{"compound": "hydroxylated hexagonal La2O3(0001), with 10.0 OH per nm²", "system": "Zr atom (in C7H11NZr; bonded to N and 5 C, and to 3 O of the surface) of the adsorbed product of the step O-H* + O-Zr(C5H5)(NMe2)2* → (O)2Zr(C5H5)(NMe2)* + HNMe2 (earlier: ZrCp(NMe2)3 binds at O-H and loses NMe2 as HNMe2), coverage 0.83 per nm²", "method": "r2SCAN on r2SCAN+rVV10 geometries", "remark": "one of several forms of this termination; the surface is metastable, as it has a lower form; the product may have lower forms", "Bader atomic charge q(Zr) in the electronic ground state [e]": 2.43}
{"compound": "HfN", "space_group": "Fm3̄m", "system": "Zr substituting for Hf at the cation-centred (111) coherent twin boundary", "method": "r2SCAN meta-GGA", "Bader charge of Zr at the site nearest the fault plane [e]": 1.66, "nearest-neighbour distance of Zr at the site closest to the fault plane [Å]": 2.335, "Q_Bader(Zr), far from the fault [e]": 1.82, "distance between Zr and its closest neighboring atom, far from the fault [Å]": 2.305, "relaxation volume at a bulk-like site far from the fault plane [Å3]": 0.9}
{"compound": "Zr adatom on free-standing 1L 1H-WS₂ with a WS6 nanopore (one W and all six S bonded to it absent)", "system": "relaxed adsorption geometry", "method": "r2SCAN+rVV10", "Bader charge of Zr [e]": 1.40, "Hirshfeld moment on Zr [Bohr magnetons]": 0.13, "net spin moment [Bohr magnetons]": 2, "nearest-neighbor Zr–W distance [Å]": 3.10}
{"compound": "ZrHfO₄", "space_group": "Pc", "system": "Ag-on-Hf substitution, ferroelectric orthorhombic phase with alternating (001) planes of Hf and Zr, q = -1", "method": "r2SCAN meta-GGA", "Bader charge on a single Zr atom at 3.3 Å from the defect centre [e]": 2.66, "Bader charge on a single Zr atom at 3.4 Å from the defect centre [e]": 2.67, "Bader charge on a single Zr atom at 3.5 Å from the defect centre [e]": 2.67, "Bader charge on a single O atom at 3.6 Å from the defect centre [e]": -1.32, "Bader charge on a single Hf atom at 3.6 Å from the defect centre [e]": 2.65, "Zr Bader charge averaged over 2 atoms located 3.6 Å from the center of the defect [e]": 2.66}
{"compound": "orthorhombic Hf₀.₅Zr₀.₅O₂ sandwiched between two TiN(111) electrodes", "system": "Zr atom (bonded to 3 N at 2.21 to 2.26 Å and 1 O at 2.35 Å; 0.2 Å from the defect's centre; in the electrode's outer plane that the polarization points towards) at a Ti vacancy (in the electrode's outer plane that the polarization points towards) in a stack", "method": "r2SCAN meta-GGA", "remark": "one small model of the interface; atoms move off their sites; the stack's own moments are left out", "net atomic charge of Zr from Bader analysis of the ground state [e]": 1.23}
{"compound": "hydroxylated m-ZrO₂(1̄11) slab with 4.5 bridge-bonded OH per nm² of surface", "system": "surface Zr atom (bonded to 6 O; 1.4 Å below the adsorbate-free surface's top heavy atom) beside intact adsorbed NH3, surface coverage 0.75 nm⁻²", "method": "r2SCAN on r2SCAN+rVV10 geometries", "remark": "a bond of the surface opens", "Bader atomic charge q(Zr) in the electronic ground state [e]": 2.64, "QTAIM charge of Zr in the presence of the core hole, including the hole's charge [e]": 2.68}
{"compound": "NiAl", "space_group": "Pm-3m", "system": "Zr migration by the vacancy mechanism, starting from Zr on Ni's site and a vacancy of Ni, whose lowest pair has Zr moved to Al's site", "method": "r2SCAN meta-GGA", "Bader charge of Zr in the lowest-energy configuration [e]": 1.42, "m_Zr, lowest-energy state [Bohr magnetons]": 0, "relaxation volume Ω_rel of the lowest-energy state [Å3]": 13.2, "d_min(Zr-Ni) in the lowest-energy configuration [Å]": 2.53, "d_min(Zr-Al) in the lowest-energy configuration [Å]": 2.74}
{"compound": "Zr atom dissolved interstitially in amorphous W₄N", "system": "inserted into the largest voids, then relaxed, average over sites", "method": "r2SCAN meta-GGA", "remark": "a learned potential made the glass", "electrons lost by Zr at its resting site (Bader analysis) [e]": 1.52, "atoms-in-molecules (AIM) volume of Zr at its stable site [Å3]": 12.5, "magnetic moment of Zr at its equilibrium site [Bohr magnetons]": 0, "equilibrium distance between Zr and the closest atom [Å]": 2.32}
{"compound": "Si₀.₅Ge₀.₅(100) with all dimers as OH–Si–Ge–H, alternating in orientation along the row", "system": "Zr atom (in C8H25N4Zr; bonded to 4 N, and to O of the surface) of reacted Zr(NMe2)4 (turned into C8H25N4Zr (with H from the slab, on O)), surface coverage 0.82 nm⁻²", "method": "r2SCAN on r2SCAN+rVV10 geometries", "remark": "one random arrangement of the alloy; other products may be lower", "Bader atomic charge q(Zr) in the electronic ground state [e]": 2.44}
{"compound": "clean Ge(100)-p(2×2) with buckled dimers", "system": "Zr atom (bonded to 3 N and 5 C) of intact adsorbed ZrCp(NMe2)3, surface coverage 0.78 nm⁻²", "method": "r2SCAN on r2SCAN+rVV10 geometries", "Bader atomic charge q(Zr) in the electronic ground state [e]": 2.23}